Computed values

Q: What does DFT-r2SCAN give for an O atom (bonded to 2 In and 1 Zn; to 2 In and 2 Zn without the defect; 2.31 Å from the defect) at an O vacancy (charge +2; the missing O was bonded to 2 In and 1 Ga; nearest metals In at 2.1 Å, In at 2.3 Å, Ga at 2.7 Å, Ga at 3.3 Å and Ga at 3.9 Å) in low-density a-InGaZnO₄ (ρ = 4.75 g/cm³) (remark: not checked against measurements; a learned potential made the glass; without the cell's charged background, about 0.2 eV higher per unit of positive charge; with the core hole its sign may differ)?
A: The initial-state chemical shift of the O 1s binding energy from its mean in the defect-free film is -0.14 eV and the initial-state O 1s core-level binding energy shift relative to the same atom in the defect-free structure is 0.15 eV.

Task: estimate the DFT-r2SCAN result for an O atom (bonded to 4 In; 3.49 Å from the defect) at an O vacancy (charge +2; the missing O was bonded to 3 In and 1 Zn; nearest metals In at 2.4 Å, In at 2.5 Å, Zn at 2.7 Å, In at 2.9 Å and Zn at 3.1 Å) in amorphous indium gallium zinc oxide with an atomic ratio of In:Ga:Zn = 5:1:6 (remark: not checked against measurements; a learned potential made the glass; without the cell's charged background, about 0.2 eV higher per unit of positive charge; with the core hole its sign may differ).
Answer: initial-state chemical shift of the O 1s binding energy from its mean in the defect-free film 0.55 eV and initial-state O 1s core-level binding energy shift relative to the same atom in the defect-free structure 0.25 eV

Q: What does DFT-r2SCAN give for an O atom (neighbours Ga at 1.89 Å (which has 4 O), Ga at 1.92 Å (3 O), Ga at 1.98 Å (5 O); 2.08 Å from the defect) at an O vacancy holding one H (charge -1; as H on metal; the missing O was bonded to 3 Ga; nearest metals Ga at 1.4 Å, Zn at 2.0 Å, Ga at 2.3 Å, Zn at 3.0 Å and Ga at 3.2 Å) in amorphous In-Ga-Zn oxide (In:Ga:Zn = 1:2:1) (remark: not checked against measurements; a learned potential made the glass; metals trap two of the electrons, and in HSE06 such forms are almost never as stable as charge +1; without the cell's charged background, about 0.2 eV higher per unit of positive charge; with the core hole its sign may differ)?
A: The initial-state chemical shift of the O 1s binding energy from its mean in the defect-free film is 0.44 eV and the initial-state O 1s core-level binding energy shift relative to the same atom in the defect-free structure is 0.65 eV.

Q: What does DFT-r2SCAN give for an O atom (bonded to 1 In, 1 Ga and 1 Zn; 2.07 Å from the defect) at interstitial H (charge +1; as a hydroxyl; nearest metals In at 2.6 Å, In at 2.8 Å, Ga at 2.8 Å, In at 2.9 Å and Ga at 3.1 Å) in amorphous indium gallium zinc oxide with an atomic ratio of In:Ga:Zn = 2:1:1 (remark: not checked against measurements; a learned potential made the glass; without the cell's charged background, about 0.2 eV higher per unit of positive charge; with the core hole its sign may differ)?
A: The initial-state chemical shift of the O 1s binding energy from its mean in the defect-free film is 0.26 eV and the initial-state O 1s core-level binding energy shift relative to the same atom in the defect-free structure is 0.33 eV.

Task: estimate the DFT-r2SCAN result for an O atom (neighbours Ga at 1.91 Å (which has 4 O), In at 2.18 Å (5 O), In at 2.29 Å (6 O), In at 2.36 Å (6 O); 3.76 Å from the defect) at an O vacancy (charge +2; the missing O was bonded to 2 In and 2 Ga; nearest metals In at 2.2 Å, Ga at 2.4 Å, In at 2.5 Å, Ga at 2.6 Å and Ga at 3.4 Å) in amorphous indium gallium oxide with an atomic In:Ga ratio of 3:1 (remark: not checked against measurements; a learned potential made the glass; includes a lasting rearrangement of the glass; without the cell's charged background, about 0.2 eV higher per unit of positive charge; with the core hole its sign may differ).
Answer: initial-state chemical shift of the O 1s binding energy from its mean in the defect-free film 0.70 eV and initial-state O 1s core-level binding energy shift relative to the same atom in the defect-free structure 0.93 eV

Task: estimate the DFT-r2SCAN result for an O atom (bonded to 1 In, 1 Ga and 2 Zn; 2.84 Å from the defect) at an O vacancy holding one H (charge +1; as H on metal; the missing O was bonded to 1 Ga and 2 Zn; nearest metals Ga at 1.8 Å, Zn at 2.0 Å, Zn at 2.5 Å, Zn at 3.5 Å and Zn at 3.7 Å) in amorphous indium gallium zinc oxide with an atomic ratio of In:Ga:Zn = 1:1:2 (remark: not checked against measurements; a learned potential made the glass; without the cell's charged background, about 0.2 eV higher per unit of positive charge; with the core hole its sign may differ).
Answer: initial-state chemical shift of the O 1s binding energy from its mean in the defect-free film 0.30 eV and initial-state O 1s core-level binding energy shift relative to the same atom in the defect-free structure 0.10 eV

Task: estimate the DFT-r2SCAN result for an O atom (bonded to 2 In and 1 Zn; 2.85 Å from the defect) at an O vacancy holding one H (charge +1; as H on metal; the missing O was bonded to 2 In and 2 Zn; nearest metals In at 2.0 Å, Zn at 2.2 Å, In at 2.3 Å, Zn at 2.6 Å and In at 3.4 Å) in amorphous indium gallium zinc oxide with an atomic ratio of In:Ga:Zn = 4:2:3 (remark: not checked against measurements; a learned potential made the glass; without the cell's charged background, about 0.2 eV higher per unit of positive charge; with the core hole its sign may differ).
Answer: initial-state chemical shift of the O 1s binding energy from its mean in the defect-free film -0.15 eV and initial-state O 1s core-level binding energy shift relative to the same atom in the defect-free structure 0.17 eV

Task: estimate the DFT-r2SCAN result for an O atom (bonded to 4 Zn; 3.03 Å from the defect) at an O vacancy holding two H (charge +2; as one H on metal and a hydroxyl; the missing O was bonded to 1 In and 3 Zn; nearest metals Zn at 1.9 Å, Zn at 2.0 Å, Zn at 2.4 Å, In at 2.6 Å and Ga at 3.1 Å) in amorphous In-Ga-Zn oxide (In:Ga:Zn = 1:1:4) (remark: not checked against measurements; a learned potential made the glass; without the cell's charged background, about 0.2 eV higher per unit of positive charge; with the core hole its sign may differ).
Answer: initial-state chemical shift of the O 1s binding energy from its mean in the defect-free film -0.05 eV and initial-state O 1s core-level binding energy shift relative to the same atom in the defect-free structure 0.16 eV